With r²SCAN, we obtain for rubidium neptunium plutonium oxide (Rb4NpPu3O8) (#166) a nearest neighbours (Pu–O) of 2.39 Å, a nearest neighbours (Np–O) of 2.40 Å and a nearest neighbours (Rb–O) of 2.95 Å.

Calculations on calcium tantalum niobium nitride (Ca3TaNb2N6) (#12) with r²SCAN yield a nearest neighbours (Ta–N) of 2.16 Å, a nearest neighbours (Nb–N) of 2.19 Å and a nearest neighbours (Ca–N) of 2.41 Å.

With r2SCAN+rVV10, we obtain for C3H4N2O2 (#15) an energy of formation of -0.53 eV/atom.

Calculations on intermetallic RuRhPt6 (#12) with r²SCAN yield a bulk modulus of 259 GPa.

Calculations on actinium cobalt rhodium oxide (Ac2CoRhO6) (#14) with r2SCAN+U yield a volume of 12.9 Å³/atom.

Calculations on intermetallic Sc4Au3In (#166) with r²SCAN yield an elastic constant (C11) of 159 GPa, an elastic constant (C12) of 86.9 GPa, an elastic constant (C13) of 66.3 GPa, an elastic constant (C33) of 171 GPa, an elastic constant (C44) of 29.5 GPa and an elastic constant (C14) of -8.8 GPa.

Calculations on intermetallic MgAg12Al6 (#148) with r²SCAN (remark: metallic, and in good metals electrons carry most of the heat) yield a bulk over shear modulus of 3.23, a longitudinal sound speed of 4.34 km/s, a transverse sound speed of 2.03 km/s, a mean sound speed of 2.29 km/s, a Debye temperature of 267 K and a minimum lattice thermal conductivity of 0.72 W/(m K).

With r²SCAN, we obtain for magnesium palladium copper antimonide (Mg2Pd4CuSb) (#166) a states at Fermi level with spin-orbit coupling of 0.33 per eV per atom.

Calculations on CmTlPo2 (R-3m) with r2SCAN+rVV10 shifted to the HSE06 gap yield a theoretical onset above band gap of 0.70 eV, an onset of direct absorption at 10 per μm of 2.00 eV, a direct absorption at 589 nm of 8.9 per μm and an efficiency of an ideal solar cell 0.5 μm thick by direct absorption of 15.6 %.

With r2SCAN+U, we obtain for barium manganese iron oxide (BaMn2Fe4O11) (#9) a volume of 10.9 Å³/atom.

With r2SCAN+rVV10, we obtain for GeSb (C2/m) an electrons per atom (filled shells, Sb 5p) of 3.2 and a band centre from the valence band top (filled shells, Sb 5p) of -3.30 eV.

Calculations on AgHgPS3 (#9) with r²SCAN yield an electron mass (at 7° from [10−1]) of 0.42 m_e, an electron mass (along b) of 0.48 m_e and an electron mass (at 18° from [101]) of 0.98 m_e.

Calculations on yttrium zirconium arsenide (Y4ZrAs5) (#87) with r²SCAN yield an absorption of a small sphere in water (400 to 700 nm) of 12 μm²/μm³ and an absorption of a small sphere in water (700 to 1350 nm) of 6.1 μm²/μm³.

Calculations on tin-119 Mössbauer spectra of intermetallic YCu2Sn2 (#11) with r²SCAN yield a mean isomer shift against CaSnO3 or SnO2 of 1.78 mm/s.

With r²SCAN, we obtain for yttrium nickel boride (Y3Ni7B2) (#194) a resistivity times mean free path along worst axis of 21.9 ×10⁻¹⁶ Ω m².

Calculations on ScCo2B2C (#139) with r²SCAN yield a plasma frequency of 3.04 eV, a rms Fermi velocity of 3.26 ×10⁵ m/s, a resistivity times mean free path of 18.0 ×10⁻¹⁶ Ω m², a lowest plasma frequency of 1.97 eV, a highest plasma frequency of 3.45 eV and a resistivity times mean free path along best axis of 13.7 ×10⁻¹⁶ Ω m².

With r²SCAN, we obtain for intermetallic CrMn2Ru (#225) a shear modulus of 81.0 GPa, a Young's modulus of 205 GPa, a Poisson ratio of 0.26, a density of 7.94 g/cm³, a hydrostatic bulk modulus of 144 GPa and a universal anisotropy index of 0.54.

Calculations on Y2Ni3AuGe4 (P-4m2) with r²SCAN yield a colour CIELAB (L*) of 73, a colour CIELAB (a*) of 3, a colour CIELAB (b*) of 1 and a colour CIELAB (C*) of 3.

Calculations on intermetallic Gd3Au3Bi4 (#220) with r2SCAN+rVV10 yield a quadrupole coupling size (Bi) of 441 MHz and a highest NQR line (Bi) of 73.4 MHz.

With HSE, we obtain for CdV2O(PO4)2 (Pnma) a theoretical band gap of 2.61 eV.

With r²SCAN, we obtain for intermetallic Ca2PdSn6 (#38) an energy of formation of -0.44 eV/atom.

With r2SCAN+rVV10, we obtain for C13H10ClNO3S (#2) a hole mass (at 6° from a) of 7.6 m_e and a hole mass (at 16° from [01−1]) of 44 m_e.

With r²SCAN, we obtain for intermetallic Y2Cu2Sn (#65) a mean Bader charge (Y) of 1.61 e, a mean Bader charge (Cu) of -0.98 e and a mean Bader charge (Sn) of -1.27 e.

Calculations on nickel palladium fluoride (Ni2PdF6) (#136) with r2SCAN+U yield a gap slope with pressure of -4.3 meV/GPa, a theoretical gap slope with log volume of 0.51 eV, a log moment slope with log volume of 0.07 and a hydrostatic bulk modulus of 117 GPa.